Calculated properties

formula, case, theory, remark, result
an extra Cl atom in amorphous Ir45Ta55, "in one cell, at the highest saddle of the easiest endless path, with nearby atoms Ta 2.33, Ta 2.36, Ta 2.38, Ta 2.46, Ir 2.51 Å away, without zero-point energy", PBEsol on rescaled r2SCAN geometries, not checked against measurements; an unconverged hop may be higher; for H in metallic glasses such barriers are mostly above the measured ones; a learned potential made the glass, activation energy for permeation per atom relative to Cl₂ gas 3.58 eV
an extra N atom in amorphous Al60Ti40, "in one cell, at the highest saddle of the easiest endless path, with nearby atoms Al 1.90, Al 1.95, Ti 1.95, Ti 2.18 Å away, without zero-point energy", RPBE on rescaled r2SCAN geometries, not checked against measurements; for H in metallic glasses such barriers are mostly above the measured ones; a learned potential made the glass, activation energy for permeation per atom relative to N₂ gas -0.52 eV; activation energy for diffusion Qd 1.73 eV
excess helium atom in a-TiN, "in one cell, at the highest saddle of the easiest endless path, with nearby atoms N 1.96, N 2.01, N 2.13, Ti 2.14, Ti 2.16, Ti 2.17 Å away, without zero-point energy", RPBE on rescaled r2SCAN geometries, not checked against measurements; for H in metallic glasses such barriers are mostly above the measured ones; a learned potential made the glass, "activation energy for permeation per atom, referenced to gaseous He 2.81 eV; activation energy for diffusion Qd 2.06 eV"
excess oxygen atom in a-TaB₂, "mean over sampled cells, zero-point vibrations neglected", RPBE on rescaled r2SCAN geometries, "not checked against measurements; a saddle's energy may be too low, if the glass itself settled; one hop may have a higher saddle; an unconverged hop may be higher; for H in metallic glasses such barriers are mostly above the measured ones; a learned potential made the glass", "permeation activation energy (per atom, referenced to gas-phase triplet O₂) 0.97 eV"
an extra C atom in amorphous W2C, "in one cell, at the highest saddle of the easiest endless path, with nearby atoms C 1.90, C 1.91, W 2.04, W 2.07, W 2.16, W 2.21, W 2.48 Å away, without zero-point energy", r²SCAN, "not checked against measurements; exchange with the host's own atoms wasn't searched, and may be easier; for H in metallic glasses such barriers are mostly above the measured ones; a learned potential made the glass", activation energy of permeability per atom relative to diamond 2.25 eV; activation energy for diffusion Qd 2.60 eV
excess oxygen atom in a-Ti₄₇N₃₃O₂₀, "mean over sampled cells, zero-point vibrations neglected", PBEsol on rescaled r2SCAN geometries, "not checked against measurements; a cell of the glass isn't fully settled; the settled glass's own saddles weren't calculated, which makes the barrier unsure; one hop may have a higher saddle; an unconverged hop may be higher; exchange with the host's own atoms wasn't searched, and may be easier; for H in metallic glasses such barriers are mostly above the measured ones; a learned potential made the glass", "permeation activation energy (per atom, referenced to gas-phase triplet O₂) -1.92 eV"
excess sulfur atom in a-Ti₃₅Si₂₂N₄₃, "in one cell, at the highest saddle of the easiest endless path, with nearby atoms Ti 2.26, Ti 2.28, Ti 2.33, Ti 2.33, N 2.38, Ti 2.38 Å away, without zero-point energy", r²SCAN, not checked against measurements; for H in metallic glasses such barriers are mostly above the measured ones; a learned potential made the glass, "permeation activation energy (per atom, referenced to gas-phase triplet S₂) 2.15 eV"
an extra Cl atom in amorphous W2C, "mean over cells, without zero-point energy", RPBE on rescaled r2SCAN geometries, "not checked against measurements; the glass itself settled at a saddle, which makes this unsure; for H in metallic glasses such barriers are mostly above the measured ones; a learned potential made the glass", activation energy for permeation per atom relative to Cl₂ gas 5.49 eV
excess helium atom in a-Ru₅₀Ta₅₀, "single amorphous cell, rate-limiting saddle of the minimum-barrier percolation path, nearby Ta at 1.97, 2.08, 2.09 and 2.52 Å, without ZPE correction", PBEsol on rescaled r2SCAN geometries, not checked against measurements; for H in metallic glasses such barriers are mostly above the measured ones; a learned potential made the glass, "activation energy for permeation per atom, referenced to gaseous He 3.91 eV"